Computed values

Within r²SCAN, Li3Ni2N2 (Pmm2) is found to have a mean atomic volume of 12.0 Å³/atom.
Within r²SCAN+U, CoMnF4 (I4_1md, no. 109) is found to have a magnetic moment of 0.00 μ_B/atom.